DFT results

crystal & space group & case & theory & max. power factor/τ (T = 300 K) [×10¹⁰ W/(m K² s)] & max. power factor/τ (T = 600 K) [×10¹⁰ W/(m K² s)] & max. power factor/τ (T = 900 K) [×10¹⁰ W/(m K² s)] \\
\hline
Ag2CrO4 & Fd-3m & holes & HSE06+SOC & 14 & 34 & 46 \\
Ba$_4$Se$_3$S & R$\bar{3}$m & free holes & r²SCAN+SOC & 13 & 27 & 39 \\
Be$_2$SnGeAs$_4$ & I$\bar{4}$ & conduction electrons & HSE06+SOC & 10 & 41 & 85 \\
chalcopyrite LiInTe$_2$ & - & conduction electrons & r²SCAN+SOC & 11 & 31 & 47 \\